Computed values

Compound; Symmetry; System; Functional; Result
Sc3AsTe2; C2/m; -; DFT-r2SCAN; average interband ε₂ between 800 and 2500 nm 12
Nb6RuPt; Pm-3; 99Ru Mössbauer spectrum; DFT-r2SCAN; "Ru Mössbauer shift δ (w.r.t. Ru metal) 0.15 mm/s; Ru quadrupole coupling constant 0.00 mm/s"
triclinic C21H14BrFO2S; P-1, No. 2; -; r2SCAN+rVV10; "⟨V_Bader⟩(C) 10.4 Å³; ⟨V_Bader⟩(H) 6.6 Å³; ⟨V_Bader⟩(O) 15.6 Å³; ⟨V_Bader⟩(S) 14.6 Å³; ⟨V_Bader⟩(Br) 36.9 Å³; ⟨V_Bader⟩(F) 15.6 Å³"
cubic AlCr2S4; Fd-3m, No. 227; -; DFT-r2SCAN; "lightness (L*) 55; CIELAB red-green coordinate a* -6; CIELAB b* (+ yellow, − blue) 1; chroma C* 6"
orthorhombic Sc2Pd2Ga; Immm, No. 71; -; DFT-r2SCAN; "electron occupation of the 4p subshell per gallium atom 2.7; occupied Ga 4p band center relative to the Fermi level -2.71 eV"
YHf2P3; P-3m1; -; DFT-r2SCAN; resistivity × MFP, worst axis 23.3 ×10⁻¹⁶ Ω m²
tetragonal HfTiIn2; P4/mmm, No. 123; -; DFT-r2SCAN; "average net Bader charge per Hf atom 0.76 e; average net Bader charge per Ti atom 0.89 e; average net Bader charge per In atom -0.83 e"
SmPO4; P21/c; -; DFT-r2SCAN; "average net Bader charge per Sm atom 2.34 e; average net Bader charge per P atom 3.88 e; average net Bader charge per O atom -1.55 e"